Simulation summary

Formula & Symmetry & expt. & Theory & Result \\
\hline
BaIrZr & P4/nmm & - & r²SCAN & density ρ 8.189 g/cm^3; average distance from each atom to its closest neighbor 2.999 Å; cell length a 4.681 Å; unit-cell edge length c 7.789 Å; mean distance d$_{avg}$ of the 4 nearest atoms from the Ir site 2.685 Å \\
AlC$_2$LiO$_6$ & R$\bar{3}$ & - & r²SCAN & density ρ 2.965 g/cm^3; average distance from each atom to its closest neighbor 1.437 Å; cell length a 4.527 Å; unit-cell edge length c 14.57 Å; mean distance d$_{avg}$ of the 6 nearest atoms from the Li site 2.174 Å \\
silicon(IV) oxide & Ama2 & SiO2 (phase not stated): density 2.65 g/cm³ (crystalline) & HSE06 & density ρ 2.143 g/cm^3; cell length a 8.356 Å; lattice parameter b 8.848 Å; unit-cell edge length c 5.039 Å; mean nearest-neighbour (NN) distance of silicon for a coordination number of 4 1.609 Å \\
HfIn$_3$Nb$_2$Ti$_6$ & Cmmm & - & r²SCAN & density ρ 7.382 g/cm^3; average distance from each atom to its closest neighbor 2.838 Å; cell length a 4.781 Å; lattice parameter b 14.29 Å; unit-cell edge length c 6.558 Å; mean nearest-neighbour (NN) distance of niobium for a coordination number of 8 2.819 Å \\